First-principles data

crystal; symmetry; method; remark; formation energy [eV per atom]
Fe3CoPdNi; Amm2; PET-OMat-S (machine-learned potential); -; 0.00
TiHfGe2Si2; C2; PBEsol; doubtful: it includes the strain energy of another functional's geometry; -0.54